| compound | case | theory | remark | total electron ionization cross section at 50 eV [Å²] | total electron ionization cross section at 70 eV [Å²] | total electron ionization cross section at 100 eV [Å²] | total electron ionization cross section at 200 eV [Å²] | total electron ionization cross section at 500 eV [Å²] | total electron ionization cross section at 1000 eV [Å²] |
|---|---|---|---|---|---|---|---|---|---|
| gaseous Cu(nacnac)(N2) | name: (N,N'-dimethyl-2,4-pentanediiminato)(dinitrogen)copper | binary-encounter-Bethe (BEB) theory on G0W0 levels//ωB97X-D3(BJ) | not checked against measurements | 28.5 | 30.7 | 30.6 | 25.5 | 15.8 | 9.87 |
| gaseous LaBr2 | name: lanthanum dibromide | binary-encounter-Bethe (BEB) theory on G0W0 levels//ωB97X-D3(BJ) | not checked against measurements | 15.9 | 15.7 | 14.4 | 10.5 | 5.79 | 3.42 |
| gaseous InMeI | name: iodo(methyl)indium | binary-encounter-Bethe (BEB) theory on G0W0 levels//ωB97X-D3(BJ) | not checked against measurements | 13.6 | 13.7 | 12.8 | 9.79 | 5.69 | 3.45 |
| gaseous AlMe(NMe2) | name: (dimethylamido)(methyl)aluminium | binary-encounter-Bethe (BEB) theory on G0W0 levels//ωB97X-D3(BJ) | not checked against measurements | 15.1 | 15.6 | 14.8 | 11.4 | 6.53 | 3.92 |
| gaseous Hf(NMe2)2(NEtMe) | name: bis(dimethylamido)(ethylmethylamido)hafnium | binary-encounter-Bethe (BEB) theory on G0W0 levels//ωB97X-D3(BJ) | not checked against measurements | 33.8 | 35.2 | 33.9 | 26.6 | 15.4 | 9.32 |
| gaseous Mn(allyl) | name: (allyl)manganese | binary-encounter-Bethe (BEB) theory on G0W0 levels//ωB97X-D3(BJ) | not checked against measurements | 11.9 | 12.4 | 12.0 | 9.66 | 5.83 | 3.59 |
| gaseous MoCl4(thf)2 | name: tetrachlorobis(tetrahydrofuran)molybdenum | binary-encounter-Bethe (BEB) theory on G0W0 levels//ωB97X-D3(BJ) | not checked against measurements | 44.3 | 46.4 | 44.8 | 35.2 | 20.5 | 12.3 |
| gaseous Sr(O2CH) | name: (formato)strontium | binary-encounter-Bethe (BEB) theory on G0W0 levels//ωB97X-D3(BJ) | not checked against measurements | 9.58 | 9.63 | 9.11 | 7.12 | 4.19 | 2.54 |
| gaseous Al(SiMe3)Cl | name: chloro(trimethylsilyl)aluminium | binary-encounter-Bethe (BEB) theory on G0W0 levels//ωB97X-D3(BJ) | not checked against measurements | 20.2 | 20.5 | 19.3 | 14.5 | 8.16 | 4.86 |
| gaseous Ru(allyl)2 | name: bis(allyl)ruthenium | binary-encounter-Bethe (BEB) theory on G0W0 levels//ωB97X-D3(BJ) | not checked against measurements; a ground state's spin is unsure | 24.2 | 25.0 | 24.1 | 18.9 | 11.0 | 6.64 |
| gaseous InMe(OAc) | name: (acetato)(methyl)indium | binary-encounter-Bethe (BEB) theory on G0W0 levels//ωB97X-D3(BJ) | not checked against measurements | 14.3 | 15.5 | 15.4 | 12.8 | 7.86 | 4.87 |
| gaseous SiH(OEt)2 | name: diethoxohydridosilicon | binary-encounter-Bethe (BEB) theory on G0W0 levels//ωB97X-D3(BJ) | not checked against measurements | 17.4 | 18.6 | 18.2 | 14.6 | 8.62 | 5.24 |
| gaseous Co(NH2)(cod) | name: amido(1,5-cyclooctadiene)cobalt | binary-encounter-Bethe (BEB) theory on Hartree-Fock orbitals with an ωB97M-V threshold | not checked against measurements | 22.2 | 24.0 | 23.8 | 19.6 | 11.9 | 7.35 |
| gaseous Co(CO)2(NO)(PMe3) | name: dicarbonyl(nitrosyl)(trimethylphosphine)cobalt | binary-encounter-Bethe (BEB) theory on Hartree-Fock orbitals with an ωB97M-V threshold | not checked against measurements; its ionization threshold is unsure; spin-contaminated | 18.8 | 20.9 | 21.3 | 18.2 | 11.4 | 7.12 |
| gaseous RuCl(CO)4 | name: tetracarbonylchlororuthenium | binary-encounter-Bethe (BEB) theory on G0W0 levels//ωB97X-D3(BJ) | not checked against measurements | 18.9 | 20.6 | 20.6 | 17.2 | 10.5 | 6.47 |
| gaseous Ti(NMe2)4 | name: tetrakis(dimethylamido)titanium (TDMAT) | binary-encounter-Bethe (BEB) theory on G0W0 levels//ωB97X-D3(BJ) | not checked against measurements | 38.3 | 40.3 | 39.1 | 30.9 | 18.1 | 11.0 |